Calculated properties

Task: estimate the r2SCAN+rVV10 result for the reaction SiH2* → SiH* + H* (decomposition of an adsorbed fragment; the group's H moves to a surface Si atom that is two bonds from its site) bridging the two atoms of one dimer (Si and Si) on otherwise clean (2×1)-Si(001) with a lone Ge atom right below the active site (periodic surface cell, 2.36 nm²) (remark: not checked against measurements; the path was followed in a higher electronic state).
Answer: reaction energy ΔE 0.06 eV

Task: estimate the scalar-relativistic LDA result for the germanium–tin neutral-atom pair in isolation (lowest electronic state found, head-on collision, vs. center-of-mass energy) (remark: not checked against measurements).
Answer: turning-point distance for a collision energy of 1 eV 1.823 Å, turning-point distance for a collision energy of 3 eV 1.741 Å, turning-point distance for a collision energy of 10 eV 1.578 Å, turning-point distance for a collision energy of 30 eV 1.366 Å, turning-point distance for a collision energy of 100 eV 1.111 Å and turning-point distance for a collision energy of 300 eV 0.887 Å

Q: What does r2SCAN-D4//ωB97X-D3(BJ) give for gaseous AlMe(SiMe3) (name: methyl(trimethylsilyl)aluminium) (remark: not checked against measurements)?
A: The first vertical ionization energy is 6.53 eV, the adiabatic ionization potential is 5.77 eV, the vertical first electron affinity is 0.62 eV, the adiabatic electron affinity is 0.90 eV and the VDE of the anion is 1.22 eV.

Task: estimate the r2SCAN meta-GGA result for vacancy-compensated Mg-doped Pca2₁ ZrO₂, Mg on 3.12% of cation sites and vacancies on 1.56% of O sites (uniform switching through the tetragonal structure, (111) film, ε_biax = +1%, one quasirandom Zr₃₁MgO₆₃ cell) (remark: not checked against measurements).
Answer: polarization switching barrier 26.5 meV per formula unit, energy difference between the reversed and initial states at fixed dopant positions 7.1 meV per formula unit and ferroelectric polarization Ps along c, half of the total reversal 2P_s 44.6 μC cm⁻²

Task: estimate the binary-encounter-Bethe (BEB) theory on Hartree-Fock orbitals with an ωB97M-V threshold result for gaseous WO2Cl2 (name: dichlorodioxotungsten) (remark: not checked against measurements; Hartree-Fock's electronic state may differ from DFT's).
Answer: ⟨σ_ion v⟩ for Maxwellian electrons at kT_e = 2 eV 1.1e-16 m³/s, ⟨σ_ion v⟩ for Maxwellian electrons at kT_e = 3 eV 1.3e-15 m³/s, ⟨σ_ion v⟩ for Maxwellian electrons at kT_e = 5 eV 1.1e-14 m³/s and ⟨σ_ion v⟩ for Maxwellian electrons at kT_e = 10 eV 6.7e-14 m³/s

Task: estimate the optB88-vdW//rev-vdW-DF2 result for the surface reaction W(OH)_ads → WO_ads + H_ads on single-crystal W(110) (remark: the same calculation in rev-vdW-DF2 missed its lab check).
Answer: energy barrier for the surface reaction from the adsorbed initial state 0.97 eV

Task: estimate the HSE06 hybrid DFT result for wurtzite-structure AlN containing 8.33 at.% boron and 8.33 at.% yttrium relative to total cations (stress-free, Al₄₀B₄Y₄N₄₈ SQS supercell, one configuration) (remark: not checked against measurements).
Answer: unit-cell edge length a 3.139 Å and cell parameter c 4.940 Å

Q: What does rev-vdW-DF2 give for Cl2 adsorbed on bare Mo(110) (coverage 0.89 per nm², reacted: split into 2 × Cl (on Mo), 1 Cl-Cl bond opened)?
A: The shortest bond from adsorbate Cl to surface Mo is 2.50 Å.